{"formula": "CaNi2RuO6", "sg": "R3, rhombohedral", "case": "indium substitutional on ruthenium (In_Ru), 1 in 4", "xc": "PBEsol+DMFT", "maximum dynamically screened moment of a d shell in the paramagnetic state [Bohr magnetons]": 2.437, "largest equal-time local magnetic moment of any d shell [Bohr magnetons]": 2.742}
{"formula": "enargite-type Cu3SbS4", "case": "chromium substitutional on antimony (Cr_Sb), 1 in 4", "xc": "PBEsol+DMFT", "maximum dynamically screened moment of a d shell in the paramagnetic state [Bohr magnetons]": 2.237, "largest equal-time local magnetic moment of any d shell [Bohr magnetons]": 2.830}
{"formula": "Mo3S3I", "sg": "R-3", "case": "Se substituting for I, 1 in 4", "xc": "PBEsol+DMFT", "maximum dynamically screened moment of a d shell in the paramagnetic state [Bohr magnetons]": 0.153, "largest equal-time local magnetic moment of any d shell [Bohr magnetons]": 1.741}
{"formula": "Zn3V2O8", "sg": "Cmce, orthorhombic", "xc": "PBEsol+DMFT", "maximum dynamically screened moment of a d shell in the paramagnetic state [Bohr magnetons]": 0.026, "largest equal-time local magnetic moment of any d shell [Bohr magnetons]": 1.478}